Computed values

| compound | symmetry | system | method | remark | result | measured |
|---|---|---|---|---|---|---|
| hexagonal WReS<sub>2</sub>Se<sub>2</sub> | P-6m2, no. 187 | - | PBE+D3(BJ) | - | atomic volume 18.7 Å³ per atom | - |
| tetragonal Ni<sub>2</sub>AlSb | P4mm, no. 99 | -3% (100) biaxial strain | DFT-PBE | - | lattice constant c 4.963 Å; ρ<sub>calc</sub> 7.470 g/cc; mean nearest-neighbor separation 2.409 Å; distance from aluminum to the closest atom in its first coordination shell 2.359 Å; distance from Al to its farthest first-shell neighbor 2.966 Å; ε<sub>zz</sub> (z normal to the (100) plane) 4.725 % | - |
| trigonal Sr<sub>3</sub>Zr<sub>2</sub>HfO<sub>9</sub> | P-3m1, no. 164 | - | revTPSS | doubtful: it includes the strain energy of another functional's geometry | heat of formation -3.33 eV/atom | - |
| Fe7Co6Ni | P2/m | -0.5% biaxial strain in the (001) plane | DFT-PBE | - | atomic volume 11.5 Å³ per atom | - |
| cubic W<sub>4</sub>GaS<sub>8</sub> | F-43m, no. 216 | +1.5% (001) biaxial strain | GFN1-xTB (tight binding) | doubtful: the average over energy may be far from the value at the Fermi level itself, and can even change the other way | density of states within about 0.4 eV of the Fermi energy 0.346 states/eV per atom | - |
| hexagonal Nb<sub>5</sub>N<sub>6</sub> | P6<sub>3</sub>/mcm, no. 193 | +3% (0001) biaxial strain | MACE-MPA-0 (machine-learned potential) | - | energy relative to the unstrained structure 32.72 meV atom⁻¹; average of the two in-plane principal stresses (tension taken as positive) 14.89 GPa | - |
| tetragonal GeSc<sub>2</sub>Se<sub>2</sub>Te<sub>2</sub> | I-4m2, no. 119 | - | DFT-PBE | - | m<sub>e</sub>* 0.52 mₑ | - |
| monoclinic NbMo<sub>3</sub>Te<sub>8</sub> | Pm, no. 6 | - | optB88-vdW | doubtful: it includes the strain energy of another functional's geometry | heat of formation -0.18 eV/atom | - |
| trigonal elemental sulfur | P3<sub>2</sub>21, no. 154 | - | DFT-PBEsol | - | compression modulus 12 GPa | S (orthorhombic, Fddd): bulk modulus = 7.7 GPa |
| InAgCl4 | C2/m, monoclinic | -0.75% (100) biaxial strain | PBE+D3(BJ) | - | unit-cell parameter a 11.90 Å; unit-cell parameter b 3.790 Å; lattice constant c 6.763 Å; ρ<sub>calc</sub> 4.060 g/cc; mean nearest-neighbor separation 2.559 Å; distance from indium to the closest atom in its first coordination shell 2.475 Å | - |
| trigonal CuGaSSe | P3m1, no. 156 | - | PBE+D3(BJ) | - | density of states within about 0.2 eV of the Fermi energy 0.513 states/eV per atom | - |
| trigonal ordered AlSe<sub>0.75</sub>S<sub>0.25</sub> | P3m1, no. 156 | - | PBE+D3 | - | heat of formation -0.76 eV/atom | - |
| tetragonal GeBiSbS<sub>4</sub> | I-4m2, no. 119 | - | PET-OMat-S (machine-learned potential) | - | atomic volume 24.2 Å³ per atom | - |
| rhombohedral PbCdSSe | R3m, no. 160 | - | PET-OMat-S (machine-learned potential) | - | atomic volume 32.5 Å³ per atom | - |
| cubic NbMnCoAl | F-43m, no. 216 | -0.5% (001) biaxial strain | MACE-MPA-0 (machine-learned potential) | without LO-TO splitting | top zone-centre optical mode 328 cm-1 | - |
| Sn3GeTe4 | R3m | +2.4% biaxial strain in the (10-10) plane, other dimensions held | DFT-PBE | doubtful: the gap is so narrow that the bands may be crossed or inverted | computed lowest direct bandgap 0.106 eV | - |